Calculated properties

Q: What does r2SCAN+rVV10 give for K$_{2}$BaSrBr$_{6}$ in P2$_{1}$/c?
A: The E above hull is 58 meV/atom, the cohesion energy is 3.73 eV per atom and the density is 3.48 g cm⁻³.

Task: estimate the HSE06 result for KCoBr$_{2}$F in P2$_{1}$/m.
Answer: calculated band gap 4.05 eV

Q: What does r2SCAN+rVV10 give for La$_{4}$SnTe$_{2}$Se in P2/m?
A: The Fermi-level density of states is 0.45 per eV per atom.

Q: What does r2SCAN give for Sc$_{3}$CuGa$_{3}$ in C2/m?
A: The C44 is 69.1 GPa, the C55 is 56.4 GPa, the C66 is 53.7 GPa, the C15 is 1.9 GPa, the C25 is 2.9 GPa and the C35 is 3.9 GPa.

Q: What does r2SCAN give for Rb$_{2}$AuPuO$_{6}$ in I4/mmm?
A: The E above hull is 22 meV/atom, the cohesion energy is 4.30 eV per atom, the density is 7.20 g cm⁻³ and the formation energy with SOC is -1.847 eV per atom.

Task: estimate the r2SCAN result for Rb$_{2}$H$_{2}$Cl$_{3}$F in Fmm2.
Answer: electric field gradient V$_{zz}$ at Rb 3.36 ×10²¹ V/m², (V$_{xx}$ − V$_{yy}$)/V$_{zz}$ at the Rb site 0.13, Rb quadrupolar coupling magnitude 10.9 MHz, max. NQR freq. (Rb) 5.44 MHz, electric field gradient V$_{zz}$ at F 18.9 ×10²¹ V/m² and (V$_{xx}$ − V$_{yy}$)/V$_{zz}$ at the F site 0.01

Task: estimate the r2SCAN result for Sr$_{2}$AuGa$_{3}$Ge$_{4}$ in P$\bar{4}$m2.
Answer: imaginary part of the interband dielectric function at 0.5 eV 50, imaginary part of the interband dielectric function at 0.75 eV 36, imaginary part of the interband dielectric function at 1 eV 16, imaginary part of the interband dielectric function at 1.25 eV 11, imaginary part of the interband dielectric function at 1.5 eV 15 and imaginary part of the interband dielectric function at 2 eV 23

Task: estimate the r2SCAN result for Zr$_{3}$Co$_{8}$In in P3m1.
Answer: spontaneous magnetization 0.73 T and degree of spin polarisation at the Fermi energy -47 %